According to PBEsol, the (10-10) surface plane of Ga3Ni2RhZr3 (P-62m) (d_slab = 6.0 Å) has a density of states N(E) averaged over approximately EF ± 0.2 eV of 1.330 states/eV per atom. According to HSE06, the (110) surface plane of InPdPtSc (F-43m) (d_slab = 9.2 Å) (remark: doubtful) has a density of states N(E) averaged over approximately EF ± 0.2 eV of 0.356 states/eV per atom.